Simulation summary

According to HSEsol, a neutral V<sub>Hf</sub> center (16-fold site) in hafnium ruthenium silicide (Hf<sub>2</sub>RuSi<sub>2</sub>) in C2/m, monoclinic (30-atom cell) has a DOS near E<sub>F</sub> (about ±0.4 eV) of 0.376 states/eV per atom.